Calculated properties

| crystal | symmetry | system | method | result |
|---|---|---|---|---|
| TaCu2LiS4 | P-42m | (100) surface, against: water | band alignment (HSE06, as a correction to r2SCAN+rVV10) | band-edge margin for hydrogen production at pH 7 with the HSE06 hybrid functional 1.50 eV; E(O₂/H₂O) − E_V (HSE06, pH 7) 0.14 eV; min(HER margin, OER margin) at pH = 7 from HSE06 0.14 eV |
| Mg2ZrTe4 | P2/m | - | r2SCAN+rVV10 | bulk modulus B_0 44 GPa |